{"compound": "Si3Ge2Sn", "space_group": "P3m1", "method": "WC", "remark": "doubtful", "elastic constant C44 [GPa]": 42.11, "Poisson's ratio (Hill average)": 0.252, "Vickers hardness (empirical estimate) [GPa]": 6.417}
{"compound": "TaNbC2", "space_group": "P-6m2", "method": "PET-OMAD-S (machine-learned potential)", "elastic constant C44 [GPa]": 80.27, "Poisson's ratio (Hill average)": 0.304, "longitudinal speed of sound in a polycrystal [km/s]": 6.235, "transverse speed of sound in a polycrystal [km/s]": 3.311, "elastic Debye temperature [K]": 490.5}
{"compound": "Ca2Y2CAs2", "space_group": "P-6m2", "method": "PET-OMat-S (machine-learned potential)", "elastic constant C44 [GPa]": 26.35}
{"compound": "ordered Sn0.2Ge0.8S0.2Te0.8", "space_group": "R3m", "method": "PET-MAD-S 1.6 (machine-learned potential)", "elastic constant C44 [GPa]": 29.05, "Poisson's ratio (Hill average)": 0.210, "longitudinal speed of sound in a polycrystal [km/s]": 3.187, "transverse speed of sound in a polycrystal [km/s]": 1.930, "elastic Debye temperature [K]": 210.2}
{"compound": "Y6GaB2Pb", "space_group": "P4/mmm", "method": "PET-OMAD-S (machine-learned potential)", "elastic constant C44 [GPa]": 41.00}
{"compound": "Ni3Ag3Sn2", "space_group": "P-4m2", "method": "SevenNet-l3i5 (machine-learned potential)", "remark": "doubtful: it relaxed to a cell whose proportions differ from the given one's by over 8%", "elastic constant C44 [GPa]": 31.23, "Poisson's ratio (Hill average)": 0.406}
{"compound": "AgInAsCl", "space_group": "P3m1", "method": "MACE-MPA-0 (machine-learned potential)", "elastic constant C44 [GPa]": 7.09, "Poisson's ratio (Hill average)": 0.364}
{"compound": "HfWN2", "space_group": "P-6", "method": "PET-OMat-S (machine-learned potential)", "elastic constant C44 [GPa]": 162.6, "Poisson's ratio (Hill average)": 0.274, "longitudinal speed of sound in a polycrystal [km/s]": 5.917, "transverse speed of sound in a polycrystal [km/s]": 3.300, "elastic Debye temperature [K]": 481.1}
{"compound": "YSc5N6", "space_group": "P-3m1", "method": "PET-MAD-S 1.6 (machine-learned potential)", "elastic constant C44 [GPa]": 157.3, "Poisson's ratio (Hill average)": 0.169}
{"compound": "In4ScAlAs2N4", "space_group": "P3m1", "method": "PET-MAD-S 1.6 (machine-learned potential)", "elastic constant C44 [GPa]": 28.41, "highest zone-centre vibration of the computed cell [cm⁻¹]": 556.1, "energy of mixing from In4ScAlN6 and In4ScAlAs6 in the P3m1 structure [meV/atom]": 236.6}
{"compound": "Mg3Al2O6", "space_group": "R3m", "method": "SevenNet-l3i5 (machine-learned potential)", "elastic constant C44 [GPa]": 54.30, "Poisson's ratio (Hill average)": 0.345}
{"compound": "Ge3Sn3N8", "space_group": "R-3m", "method": "GGA-PBE", "elastic constant C44 [GPa]": 97.96, "highest zone-centre vibration of the computed cell [cm⁻¹]": 763.4, "Poisson's ratio (Hill average)": 0.249, "Vickers hardness (empirical estimate) [GPa]": 16.40, "longitudinal speed of sound in a polycrystal [km/s]": 6.907, "transverse speed of sound in a polycrystal [km/s]": 3.994}
{"compound": "Ge3C", "space_group": "P3m1", "method": "PET-OMAD-S (machine-learned potential)", "elastic constant C44 [GPa]": 41.12}
{"compound": "ScInO3", "space_group": "R3c", "method": "SevenNet-l3i5+D3(BJ) (machine-learned potential)", "elastic constant C44 [GPa]": 68.82, "Poisson's ratio (Hill average)": 0.326, "longitudinal speed of sound in a polycrystal [km/s]": 6.753, "transverse speed of sound in a polycrystal [km/s]": 3.432, "elastic Debye temperature [K]": 495.2}
{"compound": "MnCuCdAl", "space_group": "P4mm", "method": "MACE-MPA-0 (machine-learned potential)", "elastic constant C44 [GPa]": 68.28, "Poisson's ratio (Hill average)": 0.308, "longitudinal speed of sound in a polycrystal [km/s]": 4.679, "transverse speed of sound in a polycrystal [km/s]": 2.462, "elastic Debye temperature [K]": 332.6}
{"compound": "InGaTe2", "space_group": "P-6m2", "method": "rev-vdW-DF2", "elastic constant C44 [GPa]": 8.22, "Poisson's ratio (Hill average)": 0.251}